Calculated properties

According to rev-vdW-DF2, NH on Si-terminated TaSi<sub>2</sub>(10-12) (remark: this method missed its lab check; the surface itself rearranges) has a formation energy (against NH3(g) and H2(g)) of -1.12 eV.
According to HSE06 on r²SCAN+rVV10 geometries, (Gd, Ta):Hf<sub>0.5</sub>Zr<sub>0.5</sub>O<sub>2</sub>, antipolar orthorhombic Pbca, Gd/(all cations) = 12.5%, Ta/(all cations) = 12.5% (stress-free, Hf<sub>12</sub>Zr<sub>12</sub>Gd<sub>4</sub>Ta<sub>4</sub>O<sub>64</sub> SQS supercell, one configuration) (remark: not checked against measurements; 4f levels left out) has a highest filled level relative to the polar Pca21 phase's (aligned at the anions) of 0.00 eV and a lowest empty level relative to the polar Pca21 phase's (aligned at the anions) of -0.16 eV.
At the r²SCAN+rVV10 level, the band of the O-H stretch of OH bonded to Hf (one mode per cell) at the reacting site before the step OH* + CF3COOH → O2CCF3* + H2O on hydroxyl-terminated monoclinic HfO<sub>2</sub>(-111) with 2.3 terminal and 2.3 bridged OH per nm² (A<sub>cell</sub> = 1.3 nm²) (remark: such values missed their lab check in r2SCAN+rVV10) shows a harmonic wavenumber of 3809 cm-1, an anharmonic wavenumber (Morse estimate) of 3623 cm-1 and a harmonic wavenumber with D in place of H of 2772 cm-1.
At the r²SCAN level, a Zn atom (bonded to 4 O; 3.64 Å from the defect) at an O vacancy holding one H (charge -1; as H on metal; the missing O was bonded to 1 In and 3 Zn; nearest metals Zn at 2.0 Å, Zn at 2.1 Å, Zn at 2.4 Å, In at 2.5 Å and Zn at 3.1 Å) in amorphous In-Zn-O with In:Zn = 1:3 (remark: not checked against measurements; a learned potential made the glass; it may ionize in a larger cell; metals trap two of the electrons, and in HSE06 such forms are almost never as stable as charge +1; includes a lasting rearrangement of the glass; without the cell's charged background, about 0.2 eV higher per unit of positive charge; with the core hole its sign may differ) shows an initial-state Zn 1s binding-energy shift (relative to its element's mean in the defect-free film) of -0.16 eV and an initial-state Zn 1s binding-energy shift (relative to the same atom without the defect) of -0.02 eV.